{"compound": "PtTaTe5", "space_group": "Cmcm, No. 63", "method": "vdW-DF", "near-Fermi-level density of states (DOS, window half-width ≈ 0.4 eV) [states/eV per atom]": 0.281}
{"compound": "CoMnSb", "space_group": "Fm-3m, No. 225", "system": "Ge_Sb center (site 1 of 2), sublattice concentration 1/8", "method": "r²SCAN", "near-Fermi-level density of states (DOS, window half-width ≈ 0.4 eV) [states/eV per atom]": 0.430, "spin polarization ratio near the Fermi energy [%]": 15.26, "M_tot per cell [Bohr magnetons]": 34.84, "max. atomic spin moment m_s [Bohr magnetons]": 3.886}
{"compound": "NiPt3", "space_group": "P-6m2, No. 187", "system": "neutral V_Pt center (next to 3 Ni and 9 Pt), 36-atom host supercell", "method": "HSE", "near-Fermi-level density of states (DOS, window half-width ≈ 0.4 eV) [states/eV per atom]": 0.519, "spin polarization ratio near the Fermi energy [%]": 0.12, "max. atomic spin moment m_s [Bohr magnetons]": 1.428}
{"compound": "Al7La6", "space_group": "R-3m, No. 166", "system": "Y_La center (16-fold site), sublattice concentration 1/12", "method": "r²SCAN", "near-Fermi-level density of states (DOS, window half-width ≈ 0.4 eV) [states/eV per atom]": 0.650}
{"compound": "Si6TaTi2", "space_group": "C222, No. 21", "system": "vanadium incorporated on the Ta sublattice, sublattice concentration 1/4", "method": "r²SCAN", "near-Fermi-level density of states (DOS, window half-width ≈ 0.4 eV) [states/eV per atom]": 0.307}
{"compound": "LaRuSn", "space_group": "C2/m, No. 12", "method": "GGA-PBEsol", "near-Fermi-level density of states (DOS, window half-width ≈ 0.4 eV) [states/eV per atom]": 0.518}
{"compound": "AlAs2In", "space_group": "Amm2, No. 38", "method": "GGA-PBEsol", "near-Fermi-level density of states (DOS, window half-width ≈ 0.4 eV) [states/eV per atom]": 0.331}
{"compound": "C3Hf2V2", "space_group": "C2/m, No. 12", "method": "r²SCAN+SOC", "near-Fermi-level density of states (DOS, window half-width ≈ 0.4 eV) [states/eV per atom]": 0.392}
{"compound": "AlBaCuZn", "space_group": "R3m, No. 160", "system": "neutral H_i center, 32-atom host supercell", "method": "optB88-vdW", "near-Fermi-level density of states (DOS, window half-width ≈ 0.4 eV) [states/eV per atom]": 0.501}
{"compound": "Ag5Sr2Zn5", "space_group": "Pmmm, No. 47", "system": "Zr_Sr center (next to 10 Ag and 8 Zn), sublattice concentration 1/4", "method": "N12", "near-Fermi-level density of states (DOS, window half-width ≈ 0.4 eV) [states/eV per atom]": 0.489}
{"compound": "AgIrO6PdPt", "space_group": "R3, No. 146", "method": "GGA-PBEsol", "near-Fermi-level density of states (DOS, window half-width ≈ 0.4 eV) [states/eV per atom]": 0.625, "G_H [GPa]": 26.31, "E_Hill [GPa]": 75.28, "elastic constant C11 [GPa]": 253.9, "elastic constant C12 [GPa]": 192.0, "elastic constant C13 [GPa]": 155.5}
{"compound": "PPt3Sr", "space_group": "Pm, No. 6", "system": "neutral V_P center, 30-atom host supercell", "method": "GGA-PBEsol", "near-Fermi-level density of states (DOS, window half-width ≈ 0.4 eV) [states/eV per atom]": 0.369}